DFT results

Formula, Space group, Case, Method, Remark, Result
molybdenum mononitride (MoN), "Pnma, #62", "La impurity, rich limits set by the pure elements or spontaneous vacancies, ignoring other compounds", optB86b-vdW on r²SCAN geometries, "the same calculation in r2SCAN missed its lab check; the perfect host can distort, which makes this less sure; this route is in doubt", "equilibrium activation energy of diffusion by Mo vacancies, from its most stable site (Mo-rich) 3.10 eV; equilibrium activation energy of diffusion by Mo vacancies, from its most stable site (N-rich) 2.02 eV"
a-InGaZnO (In:Ga:Zn = 1:4:1), -, "O atom (bonded to 3 Ga; 3.65 Å from the defect) at an O vacancy holding two H (charge +2; as one H on metal and a hydroxyl; the missing O was bonded to 1 In, 1 Ga and 1 Zn; nearest metals Ga at 2.1 Å, Zn at 2.2 Å, In at 2.7 Å, Ga at 2.8 Å and Zn at 3.1 Å)", HSE06 on r²SCAN geometries, such values missed their lab check; a learned potential made the glass, quadrupole coupling C_Q of ¹⁷O 4.77 MHz